We ran rev-vdW-DF2 on OH on S's site in free-standing monolayer GeS (puckered) (remark: a lower bound, as the guest's own compounds aren't counted; not checked against measurements) and found that its formation energy when neutral (Ge-rich, with O from O2 gas and H from H2 gas) is -1.15 eV and its formation energy when neutral (S-rich, with O from O2 gas and H from H2 gas) is -0.69 eV.